Li₆Mn₂ON₂S (space group Pc) | r2SCAN | total magnetic moment per atom 0.00 μB per atom
LaSc2Ge3 (space group Cmcm) | r2SCAN | heat of formation -0.81 eV/atom
Cr3Ni3Pd (space group Pbcm) | r2SCAN | mean atomic volume 12.2 Å^3/atom
Al2SiO5 (space group Pnnm), (110) surface | r2SCAN | E_surf 0.82 J/m²
Ti₃Ta₂NbMn₆Ge₅Si (space group Amm2) | r2SCAN | mean atomic volume 15.0 Å^3/atom
MgGe₂Se₅ (space group Cmcm) | r²SCAN+rVV10 | mean atomic volume 26.7 Å^3/atom
AuGeSe₃ (space group P2₁/c) | r²SCAN+rVV10 | heat of formation -0.16 eV/atom
PrZn₃WN₅ (space group P6₃mc) | r2SCAN | heat of formation -0.47 eV/atom
BaGe₂NbN₅ (space group R3m) | r²SCAN+rVV10 | density 6.13 g cm⁻³ | energy above the convex hull of competing phases 26 meV/atom | cohesive energy 5.32 eV/atom
YCu₂O₄ (space group C2/c) | HSE06 | calculated bandgap energy 2.11 eV
CaFeVO₅ (space group C2/c) | r²SCAN+U | mean atomic volume 12.3 Å^3/atom
ordered RhAs₀.₈P₀.₂ (space group P2₁/c) | r²SCAN+rVV10 | density 9.28 g cm⁻³ | energy above the convex hull of competing phases 81 meV/atom | cohesive energy 5.05 eV/atom | density of states at the Fermi level 0.41 per eV per atom
ZrTiVO6 (space group Pca21) | r2SCAN | density 5.11 g cm⁻³ | energy above the convex hull of competing phases 11 meV/atom | cohesive energy 6.79 eV/atom
RhZrSbSe₅ (space group Pnma) | r²SCAN+rVV10 | heat of formation -0.82 eV/atom
Cu₄ZnS₃ (space group C2) | r2SCAN | calculated bandgap energy 0.83 eV
Ag₂IrWO₆ (space group R3̄) | r2SCAN | density 9.95 g cm⁻³ | energy above the convex hull of competing phases 131 meV/atom | cohesive energy 4.93 eV/atom | density of states at the Fermi level 0.30 per eV per atom